Calculated properties

YSc2Ga3N6 in No. 164 by WC => hole eff. mass (directional harmonic avg.) 0.493 m_0
Al3BP3As in Pmm2 by DFT-PBEsol (remark: doubtful) => hole eff. mass (directional harmonic avg.) 0.458 m_0
BaAlGaO4 in No. 1 by DFT-PBEsol (remark: doubtful) => hole eff. mass (directional harmonic avg.) 5.278 m_0
CsVOCl4 in No. 5 by mBEEF (remark: doubtful) => hole eff. mass (directional harmonic avg.) 4.288 m_0
Na2Li2SnO4 in No. 12 by TASK (remark: doubtful) => hole eff. mass (directional harmonic avg.) 2.251 m_0
Fr2K2OCl2 in I4/mmm by DFT-PBEsol (remark: doubtful) => hole eff. mass (directional harmonic avg.) 1.617 m_0
Ga2AlBAs4 in No. 121 by DFT-PBEsol => hole eff. mass (directional harmonic avg.) 0.161 m_0, Hill-averaged shear modulus GH 52.52 GPa, Hill-averaged Young's modulus 130.1 GPa, C11 135.7 GPa, C12 57.62 GPa
BaSrMg2SeS3 in No. 25 by r2SCAN+D3(BJ) => hole eff. mass (directional harmonic avg.) 0.601 m_0, frequency of the highest optical mode at Γ in the computed cell 358.0 cm⁻¹
In4Si3GeO14 in No. 166 by DFT-r2SCAN => hole eff. mass (directional harmonic avg.) 3.076 m_0, frequency of the highest optical mode at Γ in the computed cell 861.1 cm⁻¹, formation energy referenced to the Fd-3m phases of In2Si2O7 and In2Ge2O7 -2.037 meV atom⁻¹
Na2Li4AcScP4 in No. 12 by DFT-r2SCAN => hole eff. mass (directional harmonic avg.) 0.391 m_0, frequency of the highest optical mode at Γ in the computed cell 471.1 cm⁻¹, formation energy referenced to the P-3m1 phases of NaLi2AcP2 and NaLi2ScP2 56.67 meV atom⁻¹
Li2NaInCl6 in No. 146 by DFT-r2SCAN (remark: doubtful) => hole eff. mass (directional harmonic avg.) 2.658 m_0
CsNaLiLaI6 in No. 146 by rSCAN (remark: doubtful) => hole eff. mass (directional harmonic avg.) 1.546 m_0
ZnInGaS4 in No. 82 by DFT-PBEsol => hole eff. mass (directional harmonic avg.) 0.414 m_0, Hill-averaged shear modulus GH 25.19 GPa, Hill-averaged Young's modulus 63.23 GPa, C11 64.39 GPa, C12 38.55 GPa
Zn3PI3 in Pm by TASK => hole eff. mass (directional harmonic avg.) 0.481 m_0
Cu2Ga2SeTe3 in No. 5 by r2SCAN+SOC => hole eff. mass (directional harmonic avg.) 0.156 m_0
Ba2AlBiO6 in No. 225 by DFT-HSE06 (remark: doubtful) => hole eff. mass (directional harmonic avg.) 0.973 m_0